1. TiAl<sub>2</sub> (space group Cmmm), 0.2 at.% excess Ti, with the a axis shorter than b: RPBE + transition-state theory with r2SCAN vibrations (remark: the same calculation in r2SCAN missed its lab check on diffusion in compounds; a lower path may exist) E<sub>a</sub>(Ti, ∥ c, 300 °C) for net transport, non-tracer 2.36 eV, log₁₀ of the c-axis Ti diffusivity for net mass transport (not the tracer diffusivity) in cm²/s at 100 °C -36.1, log₁₀ of the c-axis Ti diffusivity for net mass transport (not the tracer diffusivity) in cm²/s at 300 °C -24.9, log₁₀ of the c-axis Ti diffusivity for net mass transport (not the tracer diffusivity) in cm²/s at 400 °C -21.9
2. electron-induced heterolytic cleavage GaClI → GaI⁺ + Cl⁻ in the gas phase: ωB97M-V//ωB97X-D3(BJ) (remark: not checked against measurements) thermochemical threshold at 0 K 7.65 eV